DFT results

ScZrPtPd (F-43m) | DFT-PBEsol | elastic constant C44 46.52 GPa | Poisson's ratio (Hill average) 0.397 | longitudinal speed of sound in a polycrystal 4.410 km/s | transverse speed of sound in a polycrystal 1.823 km/s | elastic Debye temperature 235.4 K
FePt4Ni4 (I4/mmm) | EAM (force field) | elastic constant C44 81.49 GPa | Poisson's ratio (Hill average) 0.375 | longitudinal speed of sound in a polycrystal 4.147 km/s | transverse speed of sound in a polycrystal 1.853 km/s | elastic Debye temperature 268.9 K
Mg4IrRh3 (R-3m) | SevenNet-l3i5 (machine-learned potential) | elastic constant C44 35.45 GPa | Poisson's ratio (Hill average) 0.367 | longitudinal speed of sound in a polycrystal 4.766 km/s | transverse speed of sound in a polycrystal 2.182 km/s | elastic Debye temperature 295.1 K
Ca4NiO6 (R-3c) | PET-OMat-S+D3(BJ) (machine-learned potential) | elastic constant C44 68.80 GPa | Poisson's ratio (Hill average) 0.258
Co2CuAl2 (I4/mmm) | MACE-MPA-0 (machine-learned potential) (remark: doubtful: it relaxed to a cell whose proportions differ from the given one's by over 8%) | elastic constant C44 105.6 GPa | Poisson's ratio (Hill average) 0.323 | longitudinal speed of sound in a polycrystal 6.036 km/s | transverse speed of sound in a polycrystal 3.085 km/s | elastic Debye temperature 448.6 K
Pb4S2SeTe (R-3m) | MACE-MPA-0 (machine-learned potential) | elastic constant C44 31.89 GPa | Poisson's ratio (Hill average) 0.285 | longitudinal speed of sound in a polycrystal 3.101 km/s | transverse speed of sound in a polycrystal 1.699 km/s | elastic Debye temperature 181.6 K
LaZnRhGe2 (I-4m2) | PET-OMat-S (machine-learned potential) | elastic constant C44 49.90 GPa | Poisson's ratio (Hill average) 0.306 | longitudinal speed of sound in a polycrystal 4.437 km/s | transverse speed of sound in a polycrystal 2.344 km/s | elastic Debye temperature 291.0 K
K2Mg2AsBi (P4mm) | DFT-HSE06 | elastic constant C44 12.66 GPa | Poisson's ratio (Hill average) 0.223 | longitudinal speed of sound in a polycrystal 3.532 km/s | transverse speed of sound in a polycrystal 2.110 km/s | elastic Debye temperature 223.1 K
Au3Ag3Al2 (P-62m) | EAM (force field) | elastic constant C44 24.82 GPa | Poisson's ratio (Hill average) 0.432 | longitudinal speed of sound in a polycrystal 3.180 km/s | transverse speed of sound in a polycrystal 1.101 km/s | elastic Debye temperature 143.7 K
Ag2HgGeTe4 (I-42m) | DFT-PBEsol | elastic constant C44 20.52 GPa | Poisson's ratio (Hill average) 0.367 | longitudinal speed of sound in a polycrystal 3.142 km/s | transverse speed of sound in a polycrystal 1.441 km/s | elastic Debye temperature 153.4 K
In2PAs (P-6m2) | PET-MAD-S 1.6 (machine-learned potential) | elastic constant C44 5.98 GPa | Poisson's ratio (Hill average) 0.404 | longitudinal speed of sound in a polycrystal 3.787 km/s | transverse speed of sound in a polycrystal 1.517 km/s | elastic Debye temperature 182.1 K
MnAgIn2Se4 (I-42m) | MACE-MPA-0 (machine-learned potential) | elastic constant C44 9.77 GPa | Poisson's ratio (Hill average) 0.412 | longitudinal speed of sound in a polycrystal 2.952 km/s | transverse speed of sound in a polycrystal 1.139 km/s | elastic Debye temperature 125.2 K